Calculated properties

r²SCAN predicts that a (0 1 0)-oriented surface of Sc4BBrCl4 (No. 12) (3.6 Å film) has a surface energy σ of 0.8 J/m^2.
r²SCAN predicts that W substituting for Cu in stannite Cu2ZnGeSe4 (I-42m) (1 in 8) has a unit-cell parameter a of 5.637 Å, a c-axis lattice parameter of 11.30 Å, an avg. dopant–NN distance (4 neighbors) of 2.404 Å and a relative change in volume per atom of 2.979 %.
DFT-LDA predicts that neutral Sn on the Hf site (SnHf) (next to 5 Se and 1 Te) in Hf2SnSe5Te (No. 8) (27-atom cell, from the pure elements) (remark: doubtful: it includes the strain energy of another functional's geometry) has an E_form of 3.1 eV.
AM05 predicts that an O dopant on a C site (OC) in YRhBC (No. 129) (1 in 8) has a density of states N(E) averaged over approximately EF ± 0.4 eV of 0.359 states/eV per atom.
r2SCAN+D3(BJ)-ATM gives a W dopant on a Zr site (WZr) in LaZrTe3 (lanthanum zirconium telluride) (No. 12) (1 in 6) a density of states N(E) averaged over approximately EF ± 0.4 eV of 0.386 states/eV per atom.
HSE gives a (0 1 0)-oriented surface of InGaAl3As5 (indium gallium aluminum arsenide) (No. 8) (8.1 Å film) an average nearest-neighbor distance of 2.455 Å, a z_max − z_min of the slab's atomic positions of 6.841 Å and a closest atom–atom distance of 2.422 Å.
GGA-PBEsol predicts that neutral Mg on the Sc site (MgSc) in intermetallic MgSc2In (No. 225) (32-atom cell) has a density of states N(E) averaged over approximately EF ± 0.4 eV of 0.767 states/eV per atom.
optB86b-vdW+SOC predicts that NpAsS (P4/nmm) has a density of states N(E) averaged over approximately EF ± 0.2 eV of 1.818 states/eV per atom, a maximum atom-resolved spin moment of 3.045 μ_B and a maximum on-site orbital magnetic moment (absolute value) of 2.309 μ_B.
PET-OMat-S (machine-learned potential) gives Ti2TaCrN3 (titanium tantalum chromium nitride) (No. 12) a volume of 11 Å³ per atom.
PBEsol+DMFT predicts that intermetallic Cr3Sn (No. 223) has a highest long-lived on-site d-electron moment in the paramagnetic (PM) phase of 0.363 μ_B, a highest instantaneous on-site magnetic moment of the d electrons of 2.098 μ_B and a quasiparticle mass enhancement 1/Z of 1.451.
r2SCAN+rVV10 predicts that a (0001)-oriented surface of Bi3Se3O (No. 176) (12.1 Å film) has a surface energy σ of 0.3 J/m^2.
PET-MAD-S 1.6 (machine-learned potential) predicts that InGa4NAs4 (No. 160) has a bulk modulus of 72 GPa.
vdW-DF3-opt2 gives Mo substituting for Ti in TiNi2ZnAl4 (I4/mmm) (1 in 4) (remark: doubtful: it includes the strain energy of another functional's geometry) a substitution energy E_sub of 0.4 eV.
PET-OMat-S (machine-learned potential) gives a Ni dopant on a Pt site (NiPt) in intermetallic BaPtCu (No. 187) (1 in 8) a substitution energy E_sub of 1.6 eV.
BLYP gives the (100) surface of β-ZrSi (Cmcm) (7.5 Å film) a density of states N(E) averaged over approximately EF ± 0.2 eV of 0.773 states/eV per atom.
vdW-DF2 gives a N dopant on a C site (NC) (site 2 of 2) in Ti4GaC3 MAX phase (5.56% N) a density of states N(E) averaged over approximately EF ± 0.4 eV of 0.292 states/eV per atom.